Within r2SCAN+rVV10, the strontium lanthanum antimonide SrLa$_3$Sb$_3$ [P2$_1$3, cubic] is found to have an average partial charge on strontium by Bader partitioning of 1.33 e, an average partial charge on lanthanum by Bader partitioning of 1.35 e and an average partial charge on antimony by Bader partitioning of -1.79 e.

Within r2SCAN+rVV10, the potassium lead indium bromide K$_3$PbIn$_3$Br$_8$ [R$\bar{3}$m, rhombohedral] is found to have an average volume of potassium atoms by Bader partitioning of 22.0 Å3, an average volume of lead atoms by Bader partitioning of 25.4 Å3, an average volume of indium atoms by Bader partitioning of 32.4 Å3 and an average volume of bromine atoms by Bader partitioning of 42.8 Å3.